Computed values

1. AuScS2 (space group R-3m), interstitial H: r2SCAN, against HSE06's band edges defect's donor level, below the conduction-band bottom 1.12 eV, defect's acceptor level, above the valence-band top 1.60 eV, defect's deepest level, from the nearer band edge 1.03 eV, formation energy of interstitial H⁺ at the valence-band top 0.73 eV
2. NaPtGa2 (space group P-3m1): r2SCAN+rVV10 density 8.27 g/cm³, energy above competing phases 14 meV/atom, cohesive energy 3.82 eV/atom, states at Fermi level 0.27 per eV per atom
3. Ca24Mg7PtO32(010) (space group C2/m): DFT-r2SCAN surface energy 0.79 J/m2
4. Mg3HfBe2B26 (space group P-1): DFT-r2SCAN volume 8.3 Å³/atom
5. Cu2ZnSnTe3Se (space group Cm), (010) surface: r2SCAN+rVV10 surface energy 0.51 J/m2
6. Pt3InSn5 (space group Imm2), interstitial H: DFT-r2SCAN binding energy of one added H atom -1.02 eV, volume that one added H atom takes up 6.7 Å³, change of the cell's net moment with one H atom added 0.00 μB
7. Cs2Cu2SnSe2S2 (space group Ima2): r2SCAN+rVV10 magnetic moment 0.00 μB/atom
8. Zr2Be17(10-14) (space group R-3m): r2SCAN+rVV10 surface energy 3.00 J/m2
9. Zr5Ge4 (space group P63/mcm), compare: structure: BEEF-vdW formation energy in BEEF-vdW -0.788 eV per atom, spread of the formation energy over BEEF-vdW's ensemble 0.135 eV per atom, spread of the energy above the lower structure in its try's report 12 meV per atom, share of the ensemble in which it lies below the lower structure in its try's report 1 %
10. KY2(CN)(CN2)3 (space group P21/m): DFT-r2SCAN volume 14.8 Å³/atom
11. NiGe2O6 (space group P42/mnm): r2SCAN+rVV10 formation energy -1.54 eV/atom
12. BiAsSe3 (space group C2/m): DFT-HSE06 calculated least direct gap 1.08 eV, calculated band gap with spin-orbit coupling 0.77 eV